Computed values

Compound & System & Method & Remark & log10(k/s⁻¹) from the adsorbed state at 100 °C & log10(k/s⁻¹) from the adsorbed state at 200 °C & log10(k/s⁻¹) from the adsorbed state at 300 °C & log10(k/s⁻¹) from the adsorbed state at 400 °C \\
\hline
β-phase Si3N4(0001) at coverages of 6.0 NH2 nm⁻² and 6.0 NH nm⁻² & reaction N-H* + LaCp3 → N-La(C5H5)2* + CpH (first ligand exchange), slab area 1.50 nm² per cell & transition-state theory on r²SCAN+rVV10 & this method missed its lab check on barriers; the products lie above the transition state & -5.8 & -1.7 & 1.0 & 2.9 \\